{"compound": "tetragonal SnPd2SrP", "space_group": "I4mm, #107", "method": "LDA", "remark": "doubtful: it includes the strain energy of another functional's geometry", "ΔH_f [eV per atom]": -0.79}
{"compound": "cubic FeMnNbZr", "space_group": "F-43m, #216", "method": "r2SCAN", "softest optical mode frequency at q = 0 (negative if unstable) [1/cm]": 218.5}
{"compound": "tetragonal Au7Co", "space_group": "I4/mmm, #139", "method": "LDA", "remark": "not the ground state", "magnetic moment [μB per atom]": 0.21}
{"compound": "monoclinic InCdRbI4Br2", "space_group": "C2, #5", "system": "under biaxial strain of +1.5% in the (001) plane", "method": "HSE06", "calculated lowest direct band-gap energy E_dir [eV]": 3.026, "strain energy [meV per atom]": 1.519, "mean in-plane stress (negative in compression) [GPa]": 0.395}
{"compound": "Ga2STe2", "space_group": "C2/m", "method": "rev-vdW-DF2", "electron band mass [m₀]": 0.28}
{"compound": "Mg3ZnN2O", "space_group": "P4/mmm", "method": "CHGNet 0.3.0 (machine-learned potential)", "volume [A^3/atom]": 11.3}
{"compound": "monoclinic Mo6NiTa2", "space_group": "C2/m, #12", "method": "HSE12s", "density of states within about 0.2 eV of the Fermi energy [states/eV per atom]": 0.551}
{"compound": "trigonal HgB2C8N8", "space_group": "P-3m1, #164", "system": "at 1 GPa", "method": "B3PW91", "calculated lowest direct band-gap energy E_dir [eV]": 6.650}
{"compound": "hexagonal BiLiSr", "space_group": "P-6m2, #187", "method": "HSE06", "ΔH_f [eV per atom]": -0.87}
{"compound": "tetragonal Mg2SnCdTe4", "space_group": "I-4, #82", "method": "PBEsol", "optical extinction coefficient at a wavelength of 193 nm": 2.090}
{"compound": "monoclinic Ga2Sr3As4", "space_group": "C2/c, #15", "system": "under biaxial strain of -0.8% in the (100) plane", "method": "PET-OMAD-S+D3(BJ) (machine-learned potential)", "volume [A^3/atom]": 24.9}
{"compound": "orthorhombic Pt4Co2Fe3Mn", "space_group": "Pmm2, #25", "method": "PBEsol+DMFT", "largest persistent d-electron local moment in the paramagnet [Bohr magnetons]": 3.393, "largest instantaneous d-shell magnetic moment [Bohr magnetons]": 3.604}
{"compound": "trigonal SnTi2ZrS8", "space_group": "P3m1, #156", "method": "r2SCAN", "calculated lowest direct band-gap energy E_dir [eV]": 0.765}
{"compound": "BaSn5", "space_group": "P6/mmm", "method": "HSE06", "ΔH_f [eV per atom]": -0.28}
{"compound": "tetragonal NiPt2Fe", "space_group": "P4/mmm, #123", "system": "(001) biaxial strain, ε_∥ = +1.5%, ε_⊥ = 0", "method": "HSE06", "magnetic moment [μB per atom]": 1.43}
{"compound": "rhombohedral PtRaCl6", "space_group": "R-3m, #166", "method": "HSE06", "volume [A^3/atom]": 27.7}
{"compound": "monoclinic Sr2GeF8", "space_group": "C2/m, #12", "method": "evGW0@r²SCAN", "calculated lowest direct band-gap energy E_dir [eV]": 10.37}
{"compound": "SrNb2O5", "space_group": "Cmmm", "method": "PBEsol", "aggregate shear-wave velocity V_S [km s⁻¹]": 4.174, "θ_D from the mean sound velocity [K]": 600.8}
{"compound": "monoclinic Cd5SnSeTe5", "space_group": "Pm, #6", "method": "PET-OMat-S (machine-learned potential)", "softest optical mode frequency at q = 0 (negative if unstable) [1/cm]": -33.94}
{"compound": "monoclinic GaCdSiN3", "space_group": "Cc, #9", "system": "with the lattice vectors of ZnGaSiN3", "method": "PBEsol", "lowest photon energy hν with α ≥ 10 μm⁻¹ [eV]": 3.993, "589 nm reflectivity [%]": 17.69, "refractive index at 589 nm": 2.452, "optical extinction coefficient at a wavelength of 589 nm": 0.000, "refractive index at 193 nm": 2.681, "optical extinction coefficient at a wavelength of 193 nm": 1.131}
{"compound": "Co4Pt3Ni", "space_group": "Immm", "method": "SevenNet-l3i5 (machine-learned potential)", "volume [A^3/atom]": 12.6}
{"compound": "cubic NiCr7", "space_group": "Im-3m, #229", "method": "TASK", "remark": "doubtful", "density of states within about 0.2 eV of the Fermi energy [states/eV per atom]": 0.455, "spin polarization near the Fermi level [%]": 62.33, "largest atomic spin magnetic moment [Bohr magnetons]": 2.967}
{"compound": "trigonal Zn4HgCdS6", "space_group": "P3m1, #156", "method": "PET-OMAD-S+D3(BJ) (machine-learned potential)", "isotropic shear modulus μ (Hill approximation) [GPa]": 24.76, "Young's modulus (Voigt–Reuss–Hill average) [GPa]": 66.74, "elastic stiffness coefficient c11 [GPa]": 102.6, "elastic stiffness coefficient c12 [GPa]": 56.37, "elastic stiffness coefficient c13 [GPa]": 50.94, "elastic stiffness coefficient c33 [GPa]": 141.2}
{"compound": "La3B2C2N2", "space_group": "C2/m", "system": "+1% biaxial strain in the (100) plane", "method": "rMS-RPBEl", "density of states within about 0.2 eV of the Fermi energy [states/eV per atom]": 0.227}